Simulation summary

compound, system, functional, remark, result
3/4-ML Cl-covered GaN(0001) (ML = one Cl per top Ga), "ligand transfer Cl* + HCOOH → HCOO* + HCl, which hands HCOO to a top Ga atom (originally bonded to 3 N and 2 Cl), 1.05 nm² cell", r2SCAN+rVV10, the polar slab has an unscreened field, Bader charge of the reacting Cl atom at the transition state -0.36 e; Bader charge of the reacting H atom at the transition state 0.44 e
Ru(10-10) with 6.5 Cl/nm² on the terrace, "etch step *RuOCl + *Cl → RuOCl2(g) (the Ru is an adatom, and takes Cl from the terrace), 0.92 nm² cell", r2SCAN+rVV10, r2SCAN+rVV10's magnetism here may be an artefact; the saddle may be that of another motion, Bader charge of the reacting Cl atom at the transition state -0.49 e